We ran DFT-r2SCAN on ordered TlGaSe0.5S1.5 (C2/c) and found that its formation energy is -0.75 eV/atom. We ran r²SCAN+U+rVV10 on CsCu5O3 (P-3m1) and found that its calculated least direct gap is 1.19 eV. We ran r²SCAN0 on erbium silver aluminum oxide (Er8AgAl7O24) (P-1) (spin-paired calculation) and found that its volume is 10.2 Å³/atom. We ran r²SCAN+rVV10 on the (0001) surface of K2La5In2Te6 (P-3m1) and found that its surface energy is 0.48 J/m2. We ran DFT-HSE06 on holmium ytterbium nitride (Ho2YbN2) (P-3m1) (remark: 4f levels left out) and found that its calculated least direct gap is 0.64 eV. We ran r²SCAN+rVV10 on HfGeTe (P4/nmm) and found that its mean surface energy of the equilibrium shape is 0.61 J/m², its share of the equilibrium shape on its main form of face is 64 %, its flatness of the equilibrium shape is 3.86, its elongation of the equilibrium shape is 1, its sphericity of the equilibrium shape is 0.69 and its formation energy of a 5 nm particle is -0.630 eV per atom. We ran DFT-r2SCAN on the (041) surface of ScPtGa2 (Cmcm) and found that its work function is 4.13 eV. When lithium beryllium antimonide (LiBeSb) (P6_3mc) is calculated with DFT-HSE06, the calculated least direct gap is 2.15 eV and the calculated band gap with spin-orbit coupling is 1.29 eV. When Nb2Mo2MnBeAlSi (Ima2) is calculated with DFT-r2SCAN, the density is 7.13 g/cm³, the energy above competing phases is 115 meV/atom, the cohesive energy is 5.25 eV/atom and the states at Fermi level is 0.32 per eV per atom. We ran DFT-r2SCAN on a (01-11)-oriented surface of calcium beryllium arsenide (CaBe2As2) (P-3m1) and found that its surface energy is 0.47 J/m2. We ran DFT-HSE06 on titanium vanadium molybdenum oxide (TiV4MoO9) (P-3) and found that its calculated least direct gap is 1.56 eV, its density is 5.26 g/cm³ and its energy above competing phases is 33 meV/atom. We ran DFT-r2SCAN on the (103) surface of ScGa2 (Imma) and found that its work function is 4.22 eV.